LDA+U gives monoclinic Mg₃ZnGe₄O₁₂ in No. 5 a computed band gap of 2.4 eV.